formula  space group  case  method  remark  result
KC<sub>2</sub>Sb  Immm, no. 71  -  r²SCAN  -  net moment 0.0 μB/atom
LiCaCu<sub>2</sub>Al<sub>2</sub>(130)  Cmmm, no. 65  -  PBEsol  -  surface energy 1.1 J/m2
Ti<sub>3</sub>AlB<sub>4</sub>N<sub>2</sub>(10-14)  P6<sub>3</sub>/mmc, no. 194  -  r²SCAN  -  surface energy 2.8 J/m2
CsPt2Te3  R-3m  -  r2SCAN+rVV10  -  shear modulus 15 GPa; Young's modulus 38 GPa
Y<sub>3</sub>TcO<sub>7</sub>  C222<sub>1</sub>, no. 20  -  r²SCAN  -  volume 13 Å³/atom
Ca<sub>4</sub>PtO<sub>6</sub>  R-3c, no. 167  -  r²SCAN  -  density 5.34 g/cm³; energy above competing phases 5 meV/atom; cohesive energy 5.40 eV/atom
NbMoN<sub>3</sub>(041)  Cmcm, no. 63  -  PBEsol  perhaps lowered by a distortion  surface energy 1.2 J/m2
Cs8Mg32Sb3As21  P4/mmm  gap: HSE06, wavelength: 589, thickness: 500  r2SCAN with independent particles and HSE06's gap  -  spread of the onset of absorption between polarisations 0.54 eV; absorption coefficient at 589 nm 1.32 per μm; limiting solar efficiency of a film 500 nm thick 18.1 %; electronic permittivity by independent particles 7.00
Cu3TaTe4  P-43m  -  r2SCAN+rVV10  -  density 7.10 g/cm³; energy above competing phases -72 meV/atom; cohesive energy 4.11 eV/atom
Na<sub>2</sub>Mo<sub>6</sub>Se<sub>3</sub>S<sub>3</sub>  P-3, no. 147  -  r2SCAN+rVV10, for its lowest face  -  surface energy 0.29 J/m²; ionisation energy of the face 3.91 eV
V19Te16  Pm  -  r2SCAN+rVV10  -  energy of formation -0.5 eV/atom
In<sub>4</sub>PbBi<sub>3</sub>(103)  I4/mcm, no. 140  -  r2SCAN+rVV10  -  work function 4.2 eV